Cr₂GeTe₆ (P-31m) by r2SCAN+rVV10 -> E_exfol 29.0 meV Å⁻², exfoliation energy E_exf 137 meV/atom, exfoliation energy E_exf with the layer frozen at its bulk geometry 41.7 meV Å⁻², N(EF) of the monolayer 0.38 per eV per atom, Φ_monolayer 5.42 eV